Calculated properties

crystal & case & functional & remark & energy above the average of the two neighbouring charge states (positive values indicate a form that is never stable) [eV] \\
\hline
amorphous InGaZnO$_{4}$ quenched at 3 K/ps & O vacancy (charge +1; the missing O was bonded to 1 In, 1 Ga and 2 Zn; nearest metals Ga at 1.6 Å, In at 2.1 Å, Zn at 2.5 Å, Zn at 2.5 Å and Zn at 3.7 Å) & HSE06 hybrid DFT & not checked against measurements; a learned potential made the glass & 0.56 \\
non-crystalline Ga-Zn oxide of metal composition Ga:Zn = 1:1 & O vacancy (charge +1; the missing O was bonded to 1 Ga and 2 Zn; nearest metals Ga at 1.6 Å, Zn at 1.8 Å, Zn at 2.3 Å, Ga at 3.1 Å and Ga at 3.5 Å) & HSE06 hybrid DFT & not checked against measurements; a learned potential made the glass & 0.53 \\